Co2Cu2In2BiSb [P1]
functional: DFT (PBEsol)
volume: 16.9 Å³ per atom

Ti3Co2Ni [C2/c], -0.75% uniaxial strain along [001]
functional: DFT (PBEsol)
volume: 12.9 Å³ per atom